Calculated properties

At the DD-PBE0 on HSE06 geometries level, a Hf-on-Zr substitution adjacent to a N-on-O substitution (Hf_Zr–N_O) in monoclinic ZrO2 (charge +2, spin 1/2, on the O site with 3 Zr at a mean 2.09 Å, about C1 symmetry, nucleus: Zr with 7 O at 2.03 to 2.29 Å, 3.12 Å from the atom with the most spin) (remark: the isotropic part is numerically unsure by about 3 MHz; the isotropic part lacks core polarization) shows an isotropic component of the ⁹¹Zr hyperfine tensor of -17.9 MHz.

According to DD-PBE0 on HSE06 geometries, a Co-on-Hf substitution (Co_Hf) in HfZrO4 [Pc] (polar orthorhombic phase, Hf and Zr in alternate (001) planes, charge +1, spin 1, about C1 symmetry, nucleus: Zr with 7 O at 2.08 to 2.29 Å, 3.63 Å from the atom with the most spin) (remark: hardly checked against measurements for such a metal; a lower, rearranged state exists; the ground state is unsure; the isotropic part is numerically unsure by about 3 MHz; the isotropic part lacks core polarization) has an isotropic component of the ⁹¹Zr hyperfine tensor of -2.67 MHz.